[r2SCAN+rVV10] zinc indium aluminum selenide (ZnInAlSe4) (I-4, no. 82): cell volume per atom = 25.5 Å^3/atom
[r2SCAN, against HSE06's band edges] barium rhodium tantalum oxide (Ba2RhTaO6) (Fm-3m, no. 225), K_{Ba}: acceptor ionization energy = 0.38 eV, min(ET − EV, EC − ET) for the deepest defect level = 0.38 eV
[PBE] ZrCu2Zn (Fm-3m), (110) surface: surface energy per unit area = 1.64 J/m^2
[VASP (PBEsol with hybrid band edges)] cubic phase of BN grown with anion share 1 at 1700 °C and containing beryllium impurities at 10^18.8 per cm³: acceptor ionization energy EA = 0.378 eV
[r2SCAN] (110) intermetallic LiNi2Ga surface (Fm-3m, no. 225), without spin polarization: vacuum work function = 4.12 eV
[HSE06+D3] BeAl2Te4 (I-4): calculated direct band gap = 2.26 eV, density ρ = 5.01 g/cm³, energy relative to competing phases = -12 meV atom⁻¹
[r2SCAN] calcium indium oxide (Ca3In2O6) (C2/m, no. 12): net magnetic moment μ = 0.00 Bohr magnetons per atom
[r2SCAN] ZnGeP2S6 (P-31c): cell volume per atom = 22.0 Å^3/atom
[r2SCAN+rVV10] Li3P (Fm-3m): formation enthalpy = -0.76 eV atom⁻¹
[VASP (PBEsol)] hydrogen in palladium with a vacancy concentration of 10 ppm at 125 °C: Em = 0.318 eV, binding energy of the trap = 0.182 eV, log10(KS,app [mol/(m³ Pa^½)]) = 3.54, log₁₀ Φ (Φ in mol·m⁻¹·s⁻¹·Pa^−0.5) = -6.945
[VASP (PBE)] Ge7Sn on Ge at +0.7% strain (remark: positive if it keeps its carrier in the second material): VBO = -0.146 eV, conduction band discontinuity = -0.175 eV
[VASP (HSE06, coarse mesh)] InSb: spontaneous radiative recombination coefficient B = 0.361 10⁻¹⁰ cm³/s, base-10 logarithm of the direct hole Auger coefficient = -26.22 cm⁶/s, height of the lowest side valley (X or L) = 0.697 eV
[our DFT code (r2SCAN)] beryllium-doped GaP with a dopant concentration of 10^17.1 cm⁻³, grown at 1000 °C and anion share 0.69: log10 p (cm^-3) = 17.07, log₁₀(compensating charge density/cm⁻³) = 13.23, chemical-potential supersaturation = -1.22 eV
[our DFT code (LDA)] TiN/(AlN)_7/GaN (ε = −2.4%, In in channel layer no. 3) (remark: planes in order from the GaN): carrier density per unit area = 7.87 10¹²/cm², mean energy barrier height = 2.19 eV, smallest buckling amplitude among the nitride planes = 0.59 Å, depth of the 2DEG in the channel = 5.68 Å, subband spacing = 1.18 eV
[r2SCAN] calcium cobalt aluminum oxide (CaCoAlO4) (P21/m, no. 11): calculated direct band gap = 2.17 eV
[r2SCAN] calcium rhodium silicide (CaRhSi) (P213, no. 198): cell volume per atom = 20.9 Å^3/atom